DFT results

O7Ru2Sb2 (space group Fd-3m) | DFT (r2SCAN) | E_f: -1.17 eV atom⁻¹
ordered MgTe0.25Se0.75 (space group R3m) | r2SCAN with spin–orbit coupling | bandgap (r2SCAN, SOC included): 1.96 eV
CCrFe2Ga (space group P4/mmm) | DFT (r2SCAN) | magnetic polarization J: 0.12 T | spin polarisation P(E_F): 6 %
C10H16MgO14 (space group P2/m) | r2SCAN+rVV10 | energy spacing of the two uppermost valence bands: 0.10 eV